{"formula": "monoclinic digallium trisulfide", "sg": "Cc", "case": "manganese incorporated on the gallium sublattice (site 1 of 2), 1 in 24", "xc": "GAM", "remark": "doubtful: it includes the strain energy of another functional's geometry", "substitution energy E_sub [eV]": 0.86}
{"formula": "Zr3ZnN", "sg": "Cmcm", "case": "neutral zirconium vacancy (15-fold site), 30-atom cell", "xc": "r²SCAN", "maximum host-atom displacement Δr_max [Å]": 0.164}
{"formula": "Bi2InSbSTe5", "sg": "Pm", "xc": "LDA", "remark": "doubtful: it includes the strain energy of another functional's geometry", "mixing energy relative to Bi2Sb2STe5 and Bi2In2STe5 in the P2/m structure [meV/atom]": -3.708}
{"formula": "AlBiS2", "sg": "P2/c", "case": "(001) surface, 11.8 Å film", "xc": "rev-vdW-DF2", "average DOS within approximately ±0.2 eV of the Fermi level [states/eV per atom]": 0.159}